DFT results

## 4-atom niobium cluster supported on β-Si$_3$N$_4$(10$\bar{1}$0) bearing 4.5 NH$_2$ and 4.5 NH per square nanometre
r²SCAN+rVV10 results
remark: this method missed its lab check; reactions weren't searched for, so a lower one may exist
energy difference E(surface bonds broken) − E(lowest intact form): -1.78 eV

## Pd_2 cluster on a 1T-HfS$_2$ monolayer
r²SCAN+rVV10 results
remark: this method missed its lab check; reactions weren't searched for, so a lower one may exist
energy difference E(surface bonds broken) − E(lowest intact form): -0.27 eV